Crystal & Space group & Functional & Theoretical band gap [eV] \\
\hline
PKU-5 (Al4B6O15) & - & r2SCAN0 & 8.97 \\
In$_5$P$_3$S$_3$ & Cm & HSE06 & 1.76 \\